Computed values

| Crystal | Space group | System | Method | Remark | Result |
|---|---|---|---|---|---|
| FeP3O7 | C222_1 | - | LDA+U | not the ground state; doubtful | average DOS within approximately ±0.4 eV of the Fermi level 0.242 states/eV per atom |
| La3Te4 | I-43d | -2% uniaxial strain along [110] | r²SCAN | - | average DOS within approximately ±0.4 eV of the Fermi level 0.770 states/eV per atom; ΔE vs. the undeformed cell 2.720 meV/atom; uniaxial stress σ (positive in tension) -1.376 GPa |
| HfMn2Ni9 | P4/mmm | - | r2SCAN+rVV10 | - | average DOS within approximately ±0.4 eV of the Fermi level 0.591 states/eV per atom; spin polarisation in the vicinity of the Fermi level -25.41 %; maximum atom-resolved spin moment 3.702 μB |
| Ni2GeS4 | Fd-3m | - | r²SCAN | - | average DOS within approximately ±0.4 eV of the Fermi level 0.699 states/eV per atom; second-order elastic constant C11 102.4 GPa; second-order elastic constant C12 94.71 GPa; second-order elastic constant C44 42.32 GPa |
| NbSn4S8Se2 | P3m1 | +3% shear strain between [11-20] and [0001] | BEEF-vdW | - | average DOS within approximately ±0.4 eV of the Fermi level 0.168 states/eV per atom |
| HfZr2Pt4Ge4 | Immm | on the lattice of HfZr2Ni4Ge4 | GGA-PBEsol | - | average DOS within approximately ±0.4 eV of the Fermi level 0.280 states/eV per atom; polycrystalline shear modulus in the Voigt-Reuss-Hill approximation 110.5 GPa; isotropic Young's modulus in the Voigt–Reuss–Hill (VRH) scheme 299.4 GPa; Voigt-Reuss-Hill Poisson ratio ν_VRH 0.355; longitudinal acoustic velocity (polycrystalline average) 5.771 km s⁻¹; transverse acoustic velocity vT in polycrystalline form 2.735 km s⁻¹ |
| Pd4CoCu3O8 | R-3m | - | r²SCAN | - | average DOS within approximately ±0.4 eV of the Fermi level 0.425 states/eV per atom; spin polarisation in the vicinity of the Fermi level -23.90 %; maximum atom-resolved spin moment 0.792 μB |
| NbB12 | Fm-3m | - | r²SCAN | - | average DOS within approximately ±0.4 eV of the Fermi level 0.140 states/eV per atom; polycrystalline shear modulus in the Voigt-Reuss-Hill approximation 184.0 GPa; isotropic Young's modulus in the Voigt–Reuss–Hill (VRH) scheme 440.7 GPa; second-order elastic constant C11 393.6 GPa; second-order elastic constant C12 167.2 GPa; second-order elastic constant C44 254.9 GPa |
| ScAg2O4 | I4_1/a | on the lattice of ScCu2O4 | GGA-PBEsol | doubtful: a missing or small moment may come from starting with too little spin, or none | average DOS within approximately ±0.4 eV of the Fermi level 0.448 states/eV per atom |
| VZr4S6Se4 | P3m1 | - | HSE | - | average DOS within approximately ±0.4 eV of the Fermi level 0.118 states/eV per atom; spin polarisation in the vicinity of the Fermi level 67.80 %; maximum atom-resolved spin moment 1.767 μB |
| Hf3TiBi2As2 | P-3m1 | P-3m1 order with 50% unlike pairs | vdW-DF-cx | - | average DOS within approximately ±0.4 eV of the Fermi level 0.378 states/eV per atom |
| Mo2Re2SSe7 | Cm | -0.8% uniaxial strain along [001] | rev-vdW-DF2 | - | average DOS within approximately ±0.4 eV of the Fermi level 0.196 states/eV per atom; ΔE vs. the undeformed cell 0.607 meV/atom; uniaxial stress σ (positive in tension) -1.147 GPa |
| Mo2Ti2S3Te5 | P3m1 | - | DFT-LDA | - | average DOS within approximately ±0.4 eV of the Fermi level 0.487 states/eV per atom |
| Fe5Co6Ga | Cmmm | +1.5% shear strain between [001] and [010] | HSEsol | - | average DOS within approximately ±0.4 eV of the Fermi level 0.134 states/eV per atom; spin polarisation in the vicinity of the Fermi level 80.49 %; maximum atom-resolved spin moment 3.237 μB |
| TaNbW6 | Amm2 | - | GGA-PBEsol | doubtful: it relaxed to a cell whose proportions differ from the given one's by over 8% | average DOS within approximately ±0.4 eV of the Fermi level 0.402 states/eV per atom; energy difference ΔE with respect to the P4/mmm ordered configuration 0.078 meV/atom |
| Cr2N | Pbcn | - | LDA+U+SOC | - | average DOS within approximately ±0.4 eV of the Fermi level 1.094 states/eV per atom |
| FeTi2S4 | Fd-3m | at 2 GPa | optB88-vdW | - | average DOS within approximately ±0.4 eV of the Fermi level 0.917 states/eV per atom; maximum atom-resolved spin moment 2.696 μB |
| MnNi2As | P4/mmm | -2.4% biaxial strain in the (001) plane | MS-B86bl | - | average DOS within approximately ±0.4 eV of the Fermi level 0.469 states/eV per atom; spin polarisation in the vicinity of the Fermi level -4.26 %; maximum atom-resolved spin moment 3.136 μB |
| TiAlB4 | P6/mmm | +1.5% biaxial strain in the (11-20) plane | MS2 | - | average DOS within approximately ±0.4 eV of the Fermi level 0.210 states/eV per atom |
| HfSnTe4 | P-3m1 | - | HSE06+D3(BJ) | - | average DOS within approximately ±0.4 eV of the Fermi level 0.172 states/eV per atom |
| Mn3Co2PtRu2 | Fmm2 | - | GGA-PBEsol | not the ground state | average DOS within approximately ±0.4 eV of the Fermi level 1.211 states/eV per atom; maximum atom-resolved spin moment 2.244 μB |
| UMo6S8 | R-3 | +3% biaxial strain in the (10-10) plane, other dimensions held | GGA-PBEsol | - | average DOS within approximately ±0.4 eV of the Fermi level 0.602 states/eV per atom; spin polarisation in the vicinity of the Fermi level 65.17 %; ΔE vs. the undeformed cell 25.70 meV/atom; average in-plane stress (tensile positive) 7.247 GPa |
| Mg5TaO6 | C2/m | - | MVS | doubtful: a missing or small moment may come from starting with too little spin, or none | average DOS within approximately ±0.4 eV of the Fermi level 0.334 states/eV per atom |
| Fe3B | Pnma | +2% biaxial strain in the (010) plane | HSE | - | average DOS within approximately ±0.4 eV of the Fermi level 0.286 states/eV per atom; spin polarisation in the vicinity of the Fermi level -28.43 %; maximum atom-resolved spin moment 2.969 μB |
| Ge4Si5C3 | P3m1 | +0.8% biaxial strain in the (0001) plane | LAK | - | average DOS within approximately ±0.4 eV of the Fermi level 0.071 states/eV per atom |
| Ti4RuFe3 | I4/mmm | at 8 GPa | v2-sregTM | doubtful: the average over energy may be far from the value at the Fermi level itself, and can even change the other way | average DOS within approximately ±0.4 eV of the Fermi level 0.335 states/eV per atom |
| WTiV2O8 | Cm | - | TM | - | average DOS within approximately ±0.4 eV of the Fermi level 0.303 states/eV per atom; spin polarisation in the vicinity of the Fermi level 54.94 %; maximum atom-resolved spin moment 1.801 μB |
| TaS2 | P-6m2 | - | HSE06+D3(BJ) | - | average DOS within approximately ±0.4 eV of the Fermi level 0.511 states/eV per atom |
| Lu6Se5 | C2/m | on the lattice of Sc6Se5 | AM05 | - | average DOS within approximately ±0.4 eV of the Fermi level 0.476 states/eV per atom |
| Ag12CuIn3 | P4/mmm | - | N12 | - | average DOS within approximately ±0.4 eV of the Fermi level 0.304 states/eV per atom |
| TiRh4ZnCdAl | P4mm | - | EV93 | - | average DOS within approximately ±0.4 eV of the Fermi level 0.280 states/eV per atom |
| RuTaO4 | P2/c | - | PBEsol+SOC | - | average DOS within approximately ±0.4 eV of the Fermi level 0.466 states/eV per atom; maximum atom-resolved spin moment 0.790 μB; max. abs. orbital moment on a single atom 0.072 μB |